Computed values

PBEsol run on the bcc Mo(110) / about 15 Å of melt-quenched TaN / bcc Mo(110) junction, the lowest in energy of 3 small samples, listed from the bottom up, close-packed rows parallel (remark: the same calculation in r2SCAN missed its lab check; a learned potential made the glass) finished: rigid work of separation (at the weakest rigid cut) = 5.03 J/m², relaxed work of separation (at the weakest rigid cut) = 3.59 J/m², rigid work of separation (between the lower Mo and the TaN) = 5.53 J/m², rigid work of separation (between the TaN and the upper Mo) = 6.17 J/m²
PBEsol run on bcc Mo(110) metal-to-metal contact with an interfacial layer of melt-quenched TiN, ca. 5 Å thick, best of 3 small samples by total energy, bottom/middle/top order, close-packed rows ∥ close-packed rows (remark: the same calculation in r2SCAN missed its lab check; a learned potential made the glass; the film has reacted with the leads) finished: rigid work of separation (at the weakest rigid cut) = 5.41 J/m², relaxed work of separation (at the weakest rigid cut) = 4.03 J/m², rigid work of separation (between the lower Mo and the TiN) = 5.92 J/m², rigid work of separation (between the TiN and the upper Mo) = 5.69 J/m²
r2SCAN run on ~10 Å melt-quenched Ti3SiN4 barrier between hcp Ru(0001) contacts, best of 3 small samples by total energy, bottom/middle/top order, close-packed rows ∥ close-packed rows (remark: this method missed its lab check; a learned potential made the glass) finished: rigid work of separation (at the weakest rigid cut) = 3.70 J/m², relaxed work of separation (at the weakest rigid cut) = 2.73 J/m², rigid work of separation (between the lower Ru and the Ti3SiN4) = 3.70 J/m², rigid work of separation (between the Ti3SiN4 and the upper Ru) = 4.14 J/m²
PBEsol run on bcc W(110) metal-to-metal contact with an interfacial layer of melt-quenched W2B, ca. 10 Å thick, best of 3 small samples by total energy, bottom/middle/top order, close-packed rows ∥ close-packed rows (remark: the same calculation in r2SCAN missed its lab check; a learned potential made the glass; the film has reacted with the leads) finished: rigid work of separation (at the weakest rigid cut) = 6.52 J/m², relaxed work of separation (at the weakest rigid cut) = 5.77 J/m², rigid work of separation (between the lower W and the W2B) = 6.52 J/m², rigid work of separation (between the W2B and the upper W) = 7.04 J/m²
PBEsol run on the bcc Mo(110) / about 7 Å of melt-quenched Mo2O5 / bcc Mo(110) junction, the lowest in energy of 3 small samples, listed from the bottom up, close-packed rows parallel (remark: the same calculation in r2SCAN missed its lab check; a learned potential made the glass; the film has reacted with the leads) finished: rigid work of separation (at the weakest rigid cut) = 2.71 J/m², relaxed work of separation (at the weakest rigid cut) = 1.39 J/m², rigid work of separation (between the lower Mo and the Mo2O5) = 9.06 J/m², rigid work of separation (between the Mo2O5 and the upper Mo) = 6.92 J/m²
RPBE run on the bcc Mo(110) / about 7 Å of melt-quenched MoO2 / fcc Cu(111) junction, the lowest in energy of 3 small samples, listed from the bottom up, matched at 11:14 surface cells, strained by up to 1.7%, each crystal's close-packed rows turned from the last one's by 4° (remark: the same calculation in r2SCAN missed its lab check; a learned potential made the glass; the film has reacted with the leads) finished: rigid work of separation (at the weakest rigid cut) = 0.95 J/m², relaxed work of separation (at the weakest rigid cut) = 0.62 J/m², rigid work of separation (between the lower Mo and the MoO2) = 8.04 J/m², rigid work of separation (between the MoO2 and the upper Cu) = 0.95 J/m²
r2SCAN run on CsCl-type RuAl(110) / about 10 Å of melt-quenched Ti2ON / CsCl-type RuAl(110) junction, mean of 3 small samples, listed from the bottom up, close-packed rows parallel (remark: this method missed its lab check; a learned potential made the glass; the film is partly ordered) finished: rigid work of separation (at the weakest rigid cut) = 3.69 J/m², relaxed work of separation (at the weakest rigid cut) = 1.66 J/m²
RPBE run on fcc Rh(111) / ~10 Å melt-quenched W2C / fcc Rh(111) junction, lowest-energy sample out of 3 small ones, listed bottom-up, close-packed directions aligned, the two leads aligned (remark: the same calculation in r2SCAN missed its lab check; a learned potential made the glass) finished: rigid work of separation (at the weakest rigid cut) = 2.94 J/m², relaxed work of separation (at the weakest rigid cut) = 2.41 J/m², rigid work of separation (between the lower Rh and the W2C) = 4.75 J/m², rigid work of separation (between the W2C and the upper Rh) = 4.55 J/m²
r2SCAN run on MnP-type NiSi(010) / about 10 Å of melt-quenched TiN / MnP-type NiSi(010) junction, best of 3 small samples by total energy, bottom/middle/top order, close-packed rows ∥ close-packed rows (remark: this method missed its lab check; a learned potential made the glass) finished: rigid work of separation (at the weakest rigid cut) = 3.15 J/m², relaxed work of separation (at the weakest rigid cut) = 2.42 J/m², rigid work of separation (between the lower NiSi and the TiN) = 3.52 J/m², rigid work of separation (between the TiN and the upper NiSi) = 3.15 J/m²
RPBE run on bcc Mo(110) metal-to-metal contact with an interfacial layer of melt-quenched W2N, ca. 10 Å thick, best of 3 small samples by total energy, bottom/middle/top order, close-packed rows ∥ close-packed rows (remark: the same calculation in r2SCAN missed its lab check; a learned potential made the glass; the film has reacted with the leads) finished: rigid work of separation (at the weakest rigid cut) = 4.17 J/m², relaxed work of separation (at the weakest rigid cut) = 3.11 J/m², rigid work of separation (between the lower Mo and the W2N) = 4.26 J/m², rigid work of separation (between the W2N and the upper Mo) = 4.81 J/m²
PBEsol run on bcc W(110) metal-to-metal contact with an interfacial layer of melt-quenched WO2, ca. 7 Å thick, best of 3 small samples by total energy, bottom/middle/top order, close-packed rows ∥ close-packed rows (remark: the same calculation in r2SCAN missed its lab check; a learned potential made the glass; the film has reacted with the leads) finished: rigid work of separation (at the weakest rigid cut) = 2.53 J/m², relaxed work of separation (at the weakest rigid cut) = 1.15 J/m², rigid work of separation (between the lower W and the WO2) = 6.69 J/m², rigid work of separation (between the WO2 and the upper W) = 6.69 J/m²
RPBE run on fcc Cu(111) / about 10 Å of melt-quenched Ta / fcc Cu(111) junction, lowest-energy sample out of 3 small ones, listed bottom-up, close-packed directions aligned, the two leads aligned (remark: the same calculation in r2SCAN missed its lab check; a learned potential made the glass; the film is partly ordered) finished: rigid work of separation (at the weakest rigid cut) = 2.07 J/m², relaxed work of separation (at the weakest rigid cut) = 1.85 J/m², rigid work of separation (between the lower Cu and the Ta) = 3.03 J/m², rigid work of separation (between the Ta and the upper Cu) = 3.15 J/m²
r2SCAN run on the bcc Mo(110) / about 10 Å of melt-quenched Ta2ON / bcc Mo(110) junction, the lowest in energy of 3 small samples, listed from the bottom up, close-packed rows parallel (remark: this method missed its lab check; a learned potential made the glass; the film is partly ordered) finished: rigid work of separation (at the weakest rigid cut) = 4.25 J/m², relaxed work of separation (at the weakest rigid cut) = 1.82 J/m², rigid work of separation (between the lower Mo and the Ta2ON) = 5.88 J/m², rigid work of separation (between the Ta2ON and the upper Mo) = 5.51 J/m²
r2SCAN run on ~10 Å melt-quenched TiN barrier between hcp Ru(0001) contacts, best of 3 small samples by total energy, bottom/middle/top order, close-packed rows ∥ close-packed rows (remark: this method missed its lab check; a learned potential made the glass) finished: rigid work of separation (at the weakest rigid cut) = 4.15 J/m², relaxed work of separation (at the weakest rigid cut) = 2.00 J/m², rigid work of separation (between the lower Ru and the TiN) = 4.62 J/m², rigid work of separation (between the TiN and the upper Ru) = 4.15 J/m²
RPBE run on the CsCl-type NiAl(110) / about 10 Å of melt-quenched Ta2N / CsCl-type NiAl(110) junction, the lowest in energy of 3 small samples, listed from the bottom up, close-packed rows parallel (remark: the same calculation in r2SCAN missed its lab check; a learned potential made the glass; the film is partly ordered) finished: rigid work of separation (at the weakest rigid cut) = 2.69 J/m², relaxed work of separation (at the weakest rigid cut) = 1.97 J/m², rigid work of separation (between the lower NiAl and the Ta2N) = 3.37 J/m², rigid work of separation (between the Ta2N and the upper NiAl) = 2.69 J/m²
PBEsol run on bcc Mo(110) / about 10 Å of melt-quenched TaN / fcc Cu(111) junction, the lowest in energy of 3 small samples, listed from the bottom up, matched at 11:14 surface cells, strained by up to 1.7%, each crystal's close-packed rows turned from the last one's by 4° (remark: the same calculation in r2SCAN missed its lab check; a learned potential made the glass) finished: rigid work of separation (at the weakest rigid cut) = 3.10 J/m², relaxed work of separation (at the weakest rigid cut) = 2.97 J/m², rigid work of separation (between the lower Mo and the TaN) = 5.51 J/m², rigid work of separation (between the TaN and the upper Cu) = 3.54 J/m²
PBEsol run on fcc Cu(111) / ~20 Å melt-quenched TaN / fcc Cu(111) junction, lowest-energy sample out of 3 small ones, listed bottom-up, close-packed directions aligned, the two leads aligned (remark: the same calculation in r2SCAN missed its lab check; a learned potential made the glass) finished: rigid work of separation (at the weakest rigid cut) = 2.84 J/m², relaxed work of separation (at the weakest rigid cut) = 1.96 J/m², rigid work of separation (between the lower Cu and the TaN) = 2.84 J/m², rigid work of separation (between the TaN and the upper Cu) = 3.45 J/m²
PBEsol run on fcc Ir(111) / ~15 Å melt-quenched TiN / fcc Ir(111) junction, lowest-energy sample out of 3 small ones, listed bottom-up, close-packed directions aligned, the two leads aligned (remark: the same calculation in r2SCAN missed its lab check; a learned potential made the glass) finished: rigid work of separation (at the weakest rigid cut) = 4.33 J/m², relaxed work of separation (at the weakest rigid cut) = 3.74 J/m², rigid work of separation (between the lower Ir and the TiN) = 5.60 J/m², rigid work of separation (between the TiN and the upper Ir) = 4.70 J/m²
r²SCAN+rVV10 on r²SCAN geometries run on Bi (R-3m), brittle cleavage parallel to the (01-12) crystallographic plane, A7 structure, cleaved between atomic layers separated by 3.07 Å (remark: not checked against measurements) finished: rigid work of separation (both faces together, unrelaxed) = 1.185 J/m², peak traction (in rigid separation, estimated at r2SCAN's peak opening) = 7.35 GPa
RPBE run on the fcc Al(111) / about 10 Å of melt-quenched TaN / fcc Al(111) junction, the lowest in energy of 3 small samples, listed from the bottom up, close-packed rows parallel, the two leads twinned (remark: the same calculation in r2SCAN missed its lab check; a learned potential made the glass; the film is partly ordered) finished: rigid work of separation (at the weakest rigid cut) = 1.43 J/m², rigid work of separation (between the lower Al and the TaN) = 3.56 J/m², rigid work of separation (between the TaN and the upper Al) = 4.64 J/m²
PBEsol run on ~10 Å melt-quenched W2C barrier between hcp Ru(0001) contacts, best of 3 small samples by total energy, bottom/middle/top order, close-packed rows ∥ close-packed rows (remark: the same calculation in r2SCAN missed its lab check; a learned potential made the glass; the film has reacted with the leads) finished: rigid work of separation (at the weakest rigid cut) = 5.81 J/m², relaxed work of separation (at the weakest rigid cut) = 5.20 J/m², rigid work of separation (between the lower Ru and the W2C) = 5.77 J/m², rigid work of separation (between the W2C and the upper Ru) = 5.95 J/m²
r2SCAN run on fcc Al(111) / ~10 Å melt-quenched TiN / fcc Al(111) junction, mean of 3 small samples, listed from the bottom up, close-packed rows parallel, the two leads aligned (remark: this method missed its lab check; a learned potential made the glass; the film has reacted with the leads) finished: rigid work of separation (at the weakest rigid cut) = 1.81 J/m², relaxed work of separation (at the weakest rigid cut) = 1.63 J/m²
PBEsol on rescaled r²SCAN geometries run on Al2MgO4 (Fd-3m), brittle cleavage parallel to the (311) crystallographic plane, spinel structure, a cut that shares one atomic plane's atoms between the two sides, with O outermost on both sides (remark: not checked against measurements; may depend on the slab's thickness; this cut was chosen for its relaxed work, and a flat one may break fewer bonds) finished: rigid work of separation (both faces together, unrelaxed) = 5.40 J/m²
r2SCAN run on CsCl-type NiAl(110) / about 5 Å of melt-quenched TaN / CsCl-type NiAl(110) junction, best of 3 small samples by total energy, bottom/middle/top order, close-packed rows ∥ close-packed rows (remark: this method missed its lab check; a learned potential made the glass; the film has reacted with the leads) finished: rigid work of separation (at the weakest rigid cut) = 2.78 J/m², relaxed work of separation (at the weakest rigid cut) = 1.99 J/m², rigid work of separation (between the lower NiAl and the TaN) = 2.78 J/m², rigid work of separation (between the TaN and the upper NiAl) = 3.23 J/m²
r2SCAN run on fcc Ir(111) / ~10 Å melt-quenched Ta2N / fcc Ir(111) junction, lowest-energy of 3 small cells, bottom to top, close-packed rows parallel, twin-related leads (remark: this method missed its lab check; a learned potential made the glass) finished: rigid work of separation (at the weakest rigid cut) = 3.79 J/m², relaxed work of separation (at the weakest rigid cut) = 3.57 J/m², rigid work of separation (between the lower Ir and the Ta2N) = 6.61 J/m², rigid work of separation (between the Ta2N and the upper Ir) = 6.30 J/m²
r2SCAN run on fcc Rh(111) / ~5 Å melt-quenched TiN / fcc Rh(111) junction, mean of 3 small samples, listed from the bottom up, close-packed rows parallel, the two leads aligned (remark: this method missed its lab check; a learned potential made the glass; the film has reacted with the leads) finished: rigid work of separation (at the weakest rigid cut) = 3.55 J/m², relaxed work of separation (at the weakest rigid cut) = 2.70 J/m²
r2SCAN run on the C11b MoSi2(110) / about 10 Å of melt-quenched TiN / C11b MoSi2(110) junction, the lowest in energy of 3 small samples, listed from the bottom up, close-packed rows parallel (remark: this method missed its lab check; a learned potential made the glass) finished: rigid work of separation (at the weakest rigid cut) = 2.63 J/m², relaxed work of separation (at the weakest rigid cut) = 1.45 J/m², rigid work of separation (between the lower MoSi2 and the TiN) = 3.50 J/m², rigid work of separation (between the TiN and the upper MoSi2) = 2.63 J/m²
PBEsol run on Al-terminated θ-CuAl2(110) / about 5 Å of melt-quenched TaN / Al-terminated θ-CuAl2(110) junction, best of 3 small samples by total energy, bottom/middle/top order, close-packed rows ∥ close-packed rows (remark: the same calculation in r2SCAN missed its lab check; a learned potential made the glass; the film has reacted with the leads) finished: rigid work of separation (at the weakest rigid cut) = 2.64 J/m², relaxed work of separation (at the weakest rigid cut) = 2.55 J/m², rigid work of separation (between the lower CuAl2 and the TaN) = 3.80 J/m², rigid work of separation (between the TaN and the upper CuAl2) = 3.03 J/m²
r2SCAN run on fcc Ir(111) / ~5 Å melt-quenched TaN / fcc Ir(111) junction, mean of 3 small samples, listed from the bottom up, close-packed rows parallel, the two leads twinned (remark: this method missed its lab check; a learned potential made the glass) finished: rigid work of separation (at the weakest rigid cut) = 3.45 J/m², relaxed work of separation (at the weakest rigid cut) = 2.23 J/m²
PBEsol on rescaled r²SCAN geometries run on Al3Nb (I4/mmm), brittle cleavage parallel to the (001) crystallographic plane, D022 structure, cut between atomic planes 2.14 Å apart, with Al outermost on one side and Nb and Al on the other (remark: not checked against measurements) finished: rigid work of separation (both faces together, unrelaxed) = 4.68 J/m², peak traction (in rigid separation, estimated at r2SCAN's peak opening) = 29.3 GPa
RPBE run on Si-terminated fluorite CoSi2(111) / about 5 Å of melt-quenched TaN / Si-terminated fluorite CoSi2(111) junction, lowest-energy sample out of 3 small ones, listed bottom-up, close-packed directions aligned, the two leads aligned (remark: the same calculation in r2SCAN missed its lab check; a learned potential made the glass; the film has reacted with the leads) finished: rigid work of separation (at the weakest rigid cut) = 2.72 J/m², relaxed work of separation (at the weakest rigid cut) = 1.70 J/m², rigid work of separation (between the lower CoSi2 and the TaN) = 2.72 J/m², rigid work of separation (between the TaN and the upper CoSi2) = 3.44 J/m²
r²SCAN+rVV10 on r²SCAN geometries run on Zn (P63/mmc), cleavage on the (10-10) plane, cut between atomic planes 1.51 Å apart (remark: not checked against measurements) finished: rigid work of separation (both faces together, unrelaxed) = 2.48 J/m², peak traction (in rigid separation, estimated at r2SCAN's peak opening) = 17.0 GPa